Computed values

formula & space group & functional & g(E$_F$) [per eV per atom] \\
\hline
Ti$_4$Rh$_4$Pt$_5$ & No. 87 & r2SCAN & 0.52 \\